Simulation summary

Formula	Symmetry	Case	Functional	Remark	Cell volume per atom [Å^3/atom]
SrPdAuSi2	F222	-	PBEsol	-	18.7
RuK₂O₂F	P3̄m1	-	BEEF-vdW	-	14.9
TiAgCuFr₂S₄	C222	-	SCAN+rVV10	-	26.6
TaRbF₃	Pm3̄m	-	MS-PBEl	doubtful: the cells may be in different spin or electronic states, so their differences needn't come from the stated change	16.6
LaBa₃O₄	C2/m	-1.5% biaxial strain in the (001) plane	WC	-	19.1
Ta2TiNb3	R-3m	-	mBEEF	-	17.7
CdZnSrGeSi	C2	-	HSE06	-	21.7
Ti2CuAg3	P-6m2	+1.5% biaxial strain in the (11-20) plane	vdW-DF-cx	-	16.0
Cu₃AuCa₂	Cm	-	r2SCAN+SOC	-	19.1
Au₃Sr₂Ge	R3̄m	-	r2SCAN	-	22.7
Sn₂ReHfS₈	C2/m	-	r2SCAN	-	23.0
Nb5Al3	Cmmm	-	PET-MAD-S 1.6 (machine-learned potential)	-	17.1
Ta₂Cr₂C₃	C2/m	+2% biaxial strain in the (010) plane	r2SCAN	-	11.1
AlTa₂C	R3̄m	-	PET-MAD-S 1.6 (machine-learned potential)	-	14.3
CsLi2SbBr6	R-3	-	PET-MAD-S 1.6 (machine-learned potential)	-	36.3
IrAlLi₂O₄	P2/m	+2% biaxial strain in the (100) plane	r2SCAN	-	9.2